Computed values

At the HSE06 level, Y$_{2}$CrN (space group R$\bar{3}$m, rhombohedral) (+1.5% equibiaxial strain in (0001)) shows a lowest zone-centre optic mode frequency (negative when imaginary) of 70.83 cm^-1.